Calculated properties

A self-supporting film (orientation (001), thickness 1.18 nm) of niobium arsenide (NbAs) (space group I41md, no. 109) (8 atomic layers, unlike faces with the top one Nb-terminated, with 8.3 N atoms/nm² adsorbed in an ordered layer on the top face) was studied in PBEsol on rescaled r2SCAN geometries (remark: this method missed its lab check on elements' work functions), where its work function (mean of the top and bottom faces) equals 5.86 eV.
A Si atom (in C3H9Si; bonded to 3 C, and to O of the surface) of the adsorbed product of the step SiMe3Cl → SiMe3* + Cl* on clean (0001)-oriented α-Al2O3 surface (coverage 0.73 per nm²) was studied in r2SCAN+rVV10 (remark: the product may have lower forms), where its shortest bond length Si-C equals 1.85 Å, its longest bond length Si-C equals 1.90 Å, its bond length Si-O (to the surface) equals 1.72 Å and its height above the adsorbate-free surface's top heavy atom equals 1.8 Å.
An O atom (bonded to 1 In and 3 Zn; 3.00 Å from the defect) at interstitial H (charge +1; as a hydroxyl; nearest metals Zn at 2.3 Å, Zn at 2.4 Å, Zn at 2.4 Å, Zn at 2.6 Å and Zn at 2.6 Å) in amorphous In-Zn oxide (In:Zn = 1:3) was studied in r²SCAN (remark: not checked against measurements; a learned potential made the glass; without the cell's charged background, about 0.2 eV higher per unit of positive charge; with the core hole its sign may differ), where its initial-state O 1s binding-energy shift (relative to its element's mean in the defect-free film) equals 0.09 eV and its initial-state O 1s binding-energy shift (relative to the same atom without the defect) equals 0.01 eV.
Within r²SCAN, N_i migration in 4H-silicon carbide (path: the lowest for long-range travel within one plane, charge 0) (remark: not checked against measurements) is found to have a migration barrier of 2.44 eV.
Within RPBE//rev-vdW-DF2, CH3CH* → CH3* + CH* on Si-terminated NiSi2(111) (remark: not checked against measurements) is found to have a reaction energy (each species adsorbed separately) of -0.12 eV.
the gas-phase reaction Ru(C5Me5)2 → Ru(C5Me5) + C5Me5 was studied in PBE0-D3(BJ) (remark: not checked against measurements), where its bond dissociation enthalpy at 298 K equals 578.0 kJ/mol and its reaction entropy at 298 K and 1 bar equals 283 J/(mol K).
an O vacancy near the interface of Al2O3 on cation-terminated In0.5Ga0.5As(001) (0.1 Å into the In0.5Ga0.5As from interface 1, the upper cation-terminated (001) face of In0.5Ga0.5As against Al2O3, total charge +2, reaction: H in the O vacancy + H on a nearby anion → the vacancy + H2) was studied in r2SCAN + transition-state theory with a kT/h prefactor (remark: one path at one site in one model; not checked against measurements), where its log10 of the zero-point-corrected forward rate per second (at 125 °C) equals -3.2 and its log10 of the zero-point-corrected forward rate per second (at 400 °C) equals 3.6.
A Zn atom (neighbours O at 1.96, 1.97, 2.02 and 2.11 Å; nearest metal Zn at 2.99 Å; 4.05 Å from the defect) at an O vacancy (charge +1; the missing O was bonded to 1 In, 1 Ga and 1 Zn; nearest metals In at 1.8 Å, Zn at 2.0 Å, Ga at 2.8 Å, In at 3.6 Å and Zn at 4.0 Å) in amorphous InGaZnO4 with a low mass density of 4.75 g cm⁻³ was studied in LAK on r2SCAN geometries (remark: a learned potential made the glass; this form is never the stable one in HSE06), where its net s spin on the atom (in its PAW sphere) equals -0.002 electrons, its net p spin on the atom (in its PAW sphere) equals -0.001 electrons and its net d spin on the atom (in its PAW sphere) equals 0.001 electrons.
Within ωB97M-V/SMD//B3LYP-D4, the first transition state in the aqueous oxidation of the Si-H bond of Si(GeH3)2(SiH3)-H (a cluster model of SiGe) by H2O2 (3 further explicit waters, etchant at 1 mol/L, multistep oxidation; at this point: Si-O forms and 2 H transfers) is found to have a Si-H Wiberg bond order (bond to the leaving group) of 0.90, an intrinsic atomic orbital charge on the central Si of 0.37 e, an intrinsic atomic orbital charge on the leaving H of -0.15 e and a Si-O Wiberg bond order (forming bond) of 0.32.
Within r2SCAN+rVV10, the tetragonal P42/nmc phase of ZrO2 with Y on 6.25% of the cation sublattice, 1.56% of O sites vacant for charge compensation and a further 1.56% vacant without compensation (stress-free, one quasi-random Zr30Y2O62 cell) is found to have a mean Bader charge of Y of 2.26 e, a mean Bader charge of Zr of 2.65 e and a mean Bader charge of O of -1.36 e.
Within transition-state theory on rev-vdW-DF2//r2SCAN+rVV10, the reaction [S]* + Ru(tmm)(CO)3 → [S]Ru(tmm)(CO)2* + CO (Ru(tmm)(CO)3 = tricarbonyl(trimethylenemethane)ruthenium) at a full inhibitor layer of benzenethiol (bound by PhSH → C6H5* + S* + ½ H2; 1.9 per nm²) on bare Ru(0001) (1.57 nm² cell, gas at 10 Pa) (remark: not checked against measurements; an unconfirmed saddle; with estimated vibrations) is found to have a log10 of the rate constant of the reaction from the adsorbed state in s⁻¹ (250 °C) of -1.5.
Within ωB97X-D3(BJ), the transition state of the gas-phase ligand exchange MoH2Cp2 + SiH2I2 → MoHCp2I + SiH3I (singlet path) is found to have a magnitude of the imaginary frequency of 259 cm-1, a Mo-Si distance (additional bond between the two reactants) of 3.55 Å, a Mo-Si Mayer bond order (additional bond between the two reactants) of 0.12 and a total Hirshfeld charge on the first reactant's atoms of 0.53 e.